First-principles data

Within RPBE on rescaled rev-vdW-DF2 geometries, Al in place of one Ni atom in the top plane of the ferromagnetic Ni(100) surface (remark: the same calculation in rev-vdW-DF2 missed its lab check on pure metals) is found to have an E$_{f}$(Al_Ni) vs. solid Al and FM bulk Ni of -1.55 eV and a segregation energy ΔE$_{seg}$ referenced to a like site 5.2 Å beneath the surface (negative values favour this site) of -0.02 eV.

Within BEEF-vdW on rescaled rev-vdW-DF2 geometries, a single Zn-for-Ti substitution 1.3 Å under the Al-terminated (110) face of γ-phase TiAl (hkl relative to the axes of the 4-atom unit cell) (remark: the same calculation in rev-vdW-DF2 missed its lab check on pure metals) is found to have a substitutional energy of Zn at the Ti site (μ_Zn and μ_Ti from the pure solids) of 0.34 eV and a segregation energy ΔE$_{seg}$ referenced to a like site 4.2 Å beneath the surface (negative values favour this site) of -0.07 eV.

As in place of one Cu atom 3.6 Å below the Cu(100) surface was studied in rev-vdW-DF2 (remark: this method missed its lab check on pure metals), where its formation energy of substitutional As at the Cu site relative to AsH$_{3}$(g) − 3/2 H$_{2}$(g) and Cu(s) equals -0.57 eV and its segregation energy ΔE$_{seg}$ referenced to a like site 5.4 Å beneath the surface (negative values favour this site) equals 0.04 eV.

substitutional Ni at the Al site 2.2 Å below the Al/Rh-terminated RhAl(110) surface was studied in rev-vdW-DF2 (remark: this method missed its lab check on pure metals), where its substitutional formation energy referenced to ferromagnetic solid Ni and to solid Al equals 2.28 eV and its segregation energy ΔE$_{seg}$ referenced to a like site 4.3 Å beneath the surface (negative values favour this site) equals 0.09 eV.

Within RPBE on rescaled rev-vdW-DF2 geometries, a single phosphorus solute atom on a substitutional site 3.8 Å below the (100) surface of iridium (remark: the same calculation in rev-vdW-DF2 missed its lab check on pure metals; the real surface reconstructs, unlike this one) is found to have a formation energy of substitutional P at the Ir site relative to PH$_{3}$(g) − 3/2 H$_{2}$(g) and Ir(s) of 1.56 eV.

Within BEEF-vdW on rescaled rev-vdW-DF2 geometries, a single germanium solute atom on a substitutional site 2.2 Å below the (111) surface of rhodium (remark: the same calculation in rev-vdW-DF2 missed its lab check on pure metals) is found to have a substitutional energy of Ge at the Rh site (μ_Ge and μ_Rh from the pure solids) of -0.89 eV and a segregation energy ΔE$_{seg}$ referenced to a like site 4.3 Å beneath the surface (negative values favour this site) of -0.27 eV.

a single nitrogen solute atom on a substitutional site 0.7 Å below the (10$\bar{1}$0) surface of ruthenium (N moves off-site on relaxation) was studied in RPBE on rescaled rev-vdW-DF2 geometries (remark: the same calculation in rev-vdW-DF2 missed its lab check on pure metals; metastable, as the impurity lies lower away from the site), where its formation energy of substitutional N at the Ru site relative to NH$_{3}$(g) − 3/2 H$_{2}$(g) and Ru(s) equals 2.01 eV and its segregation energy ΔE$_{seg}$ referenced to a like site 4.6 Å beneath the surface (negative values favour this site) equals -2.30 eV.

one sulfur atom incorporated on the cobalt sublattice of CoSi$_{2}$ at 0.7 Å below the silicon-terminated (111) face (S moves off-site on relaxation) was studied in RPBE on rescaled rev-vdW-DF2 geometries (remark: the same calculation in rev-vdW-DF2 missed its lab check on pure metals; the thin clean slab is slightly more stable with its upper planes slid), where its substitutional formation energy (S from H$_{2}$S(g) − H$_{2}$(g), Co to ferromagnetic solid Co) equals 0.94 eV and its segregation energy ΔE$_{seg}$ referenced to a like site 3.8 Å beneath the surface (negative values favour this site) equals -1.45 eV.

Within RPBE on rescaled rev-vdW-DF2 geometries, substitutional Mg at the Si site 2.6 Å below the Si-terminated (011) surface of MnP-type RhSi (cell edges b₀ < a₀ < c₀) (remark: the same calculation in rev-vdW-DF2 missed its lab check on pure metals) is found to have a substitutional energy of Mg at the Si site (μ_Mg and μ_Si from the pure solids) of 1.20 eV and a segregation energy ΔE$_{seg}$ referenced to a like site 4.2 Å beneath the surface (negative values favour this site) of -0.32 eV.

Cu_Ta in ε-TaN(10$\bar{1}$1) (N termination, site depth 0.6 Å) was studied in r2SCAN+rVV10 on rescaled rev-vdW-DF2 geometries (remark: the same calculation in rev-vdW-DF2 missed its lab check on pure metals), where its substitutional energy of Cu at the Ta site (μ_Cu and μ_Ta from the pure solids) equals 1.82 eV and its segregation energy ΔE$_{seg}$ referenced to a like site 3.7 Å beneath the surface (negative values favour this site) equals -2.81 eV.

one silver atom incorporated on the nickel sublattice of NiSi$_{2}$ at 0.7 Å below the silicon-terminated (111) face (Ag moves off-site on relaxation) was studied in BEEF-vdW on rescaled rev-vdW-DF2 geometries (remark: the same calculation in rev-vdW-DF2 missed its lab check on pure metals), where its E$_{f}$(Ag_Ni) vs. solid Ag and FM bulk Ni equals 2.09 eV.

Within BEEF-vdW on rescaled rev-vdW-DF2 geometries, a substitutional Ge atom in the top layer of Mo(100) (remark: the same calculation in rev-vdW-DF2 missed its lab check on pure metals) is found to have a substitutional energy of Ge at the Mo site (μ_Ge and μ_Mo from the pure solids) of -1.71 eV and a segregation energy ΔE$_{seg}$ referenced to a like site 4.6 Å beneath the surface (negative values favour this site) of -2.15 eV.

Within RPBE on rescaled rev-vdW-DF2 geometries, a single Ti-for-Ni substitution 2.1 Å under the mixed Al–Ni termination of NiAl(110) (remark: the same calculation in rev-vdW-DF2 missed its lab check on pure metals) is found to have an E$_{f}$(Ti_Ni) vs. solid Ti and FM bulk Ni of 1.38 eV and a segregation energy ΔE$_{seg}$ referenced to a like site 4.2 Å beneath the surface (negative values favour this site) of -0.16 eV.

Within BEEF-vdW on rescaled rev-vdW-DF2 geometries, the tetragonal MoSi$_{2}$(110) surface (Mo/Si-terminated) containing one Cu-on-Mo point defect 4.6 Å deep (remark: the same calculation in rev-vdW-DF2 missed its lab check on pure metals) is found to have a substitutional energy of Cu at the Mo site (μ_Cu and μ_Mo from the pure solids) of 3.23 eV.

C in place of one Al atom 2.8 Å below the Al-terminated RuAl(100) surface (C relaxes off the site) was studied in RPBE on rescaled rev-vdW-DF2 geometries (remark: the same calculation in rev-vdW-DF2 missed its lab check on pure metals), where its formation energy of substitutional C at the Al site with respect to CH$_{4}$(g) − 2 H$_{2}$(g) and Al(s) equals 4.90 eV and its segregation energy ΔE$_{seg}$ referenced to a like site 5.8 Å beneath the surface (negative values favour this site) equals -0.21 eV.

a single As_Al defect 4.0 Å beneath the Al-terminated Al$_{3}$Ta(110) surface was studied in RPBE on rescaled rev-vdW-DF2 geometries (remark: the same calculation in rev-vdW-DF2 missed its lab check on pure metals), where its formation energy of substitutional As at the Al site relative to AsH$_{3}$(g) − 3/2 H$_{2}$(g) and Al(s) equals 0.63 eV.